DFT results

LiMgPdSn-type TiFeCoAl (100), treated as non-magnetic by DFT-r2SCAN (remark: may be polar) -> surface energy 3.42 J/m2
KIn2VN4 (10-11) (P3_121) by DFT-r2SCAN (remark: may be polar) -> surface energy 1.12 J/m2
PdSn4Te4 (100) (P-43m) by r2SCAN+rVV10 -> surface energy 0.28 J/m2
FeB (112) (I4_1/amd) by DFT-r2SCAN -> surface energy 2.13 J/m2
Y2RhCuAs2 (121) (Pmmn) by DFT-r2SCAN -> surface energy 1.11 J/m2
phenacite (Be2SiO4), (01-12) facet by DFT-r2SCAN -> surface energy 1.43 J/m2
BaMg2Bi2 (I4/mmm), (104) surface by r2SCAN+rVV10 (remark: may be polar) -> surface energy 0.57 J/m2
AlWO4 (111) (P2_1/c) by r2SCAN+U -> surface energy 1.37 J/m2